Computed values

Calculations on KRe3O2N4 (space group Cm) with r2SCAN+rVV10 yield a G of 34 GPa and an E-modulus of 89 GPa. With r²SCAN, we obtain for BaNi2P2 (space group I4/mmm) a G of 41 GPa and an E-modulus of 104 GPa. With r²SCAN, we obtain for BeCu4Sc (space group P63mc, #186) a G of 63 GPa and an E-modulus of 164 GPa. With r²SCAN, we obtain for AlPdTh (space group P-62m, #189) a G of 41.4 GPa and an E-modulus of 110 GPa. With r²SCAN, we obtain for Ta8Ir (space group R-3) a G of 72 GPa and an E-modulus of 196 GPa. Calculations on Heusler LuPd2In (space group Fm-3m) with GGA-PBE yield a G of 37 GPa and an E-modulus of 99 GPa. With r2SCAN+rVV10, we obtain for BaCu3O4 (space group Cmmm, #65) a G of 41 GPa and an E-modulus of 107 GPa. With r²SCAN, we obtain for B4C3Mo3Re2 (space group P-6m2, #187) a G of 264.1 GPa and an E-modulus of 635 GPa. With r²SCAN, we obtain for HfSSi (space group Pnma, #62) a G of 81 GPa and an E-modulus of 200 GPa. With r2SCAN+rVV10, we obtain for CsNO2 (space group Amm2, #38) a G of 7 GPa and an E-modulus of 18 GPa. With r2SCAN+rVV10, we obtain for As2Be2O7 (space group Cmmm, #65) a G of 114 GPa and an E-modulus of 285 GPa. Calculations on Ni2ZrSn (space group Fm-3m) with r²SCAN yield a G of 54.1 GPa and an E-modulus of 146 GPa. Calculations on HRh (space group Fm-3m, #225) with GGA-PBE yield a G of 62 GPa and an E-modulus of 169 GPa. With r²SCAN, we obtain for WReIrB6 (space group Cm) a G of 210.9 GPa and an E-modulus of 517 GPa. With r²SCAN, we obtain for chalcopyrite BeCN2 (space group I-42d, #122) a G of 308 GPa and an E-modulus of 706 GPa. With r2SCAN+rVV10, we obtain for Rb2NaGdCl6 (space group Fm-3m) a G of 13 GPa and an E-modulus of 33 GPa. With r²SCAN, we obtain for CuLaSi (space group P63/mmc, #194) a G of 48 GPa and an E-modulus of 122 GPa. With r2SCAN+rVV10, we obtain for As2Au3Cs2Na (space group R-3m, #166) a G of 7.9 GPa and an E-modulus of 21.5 GPa. Calculations on LaNi2 (space group P6/mmm, #191) with GGA-PBE yield a G of 23.9 GPa and an E-modulus of 66 GPa. With r2SCAN+rVV10, we obtain for Al2F7Na (space group Pmmn, #59) a G of 30.1 GPa and an E-modulus of 77.8 GPa. Calculations on hexagonal O3W (space group P6/mmm, #191) with r²SCAN yield a G of 123 GPa and an E-modulus of 304 GPa. With r2SCAN+rVV10, we obtain for AgGeSc (space group F-43m, #216) a G of 37 GPa and an E-modulus of 99 GPa. With r2SCAN+rVV10, we obtain for CsCl-type BrTl (space group Pm-3m, #221) a G of 12 GPa and an E-modulus of 32 GPa. When BrTl (Pm-3m) is measured, the shear modulus is 8.8 GPa and the Young's modulus is 23 GPa. With r²SCAN, we obtain for BGdPt2 (space group P6222, #180) a G of 50 GPa and an E-modulus of 137 GPa.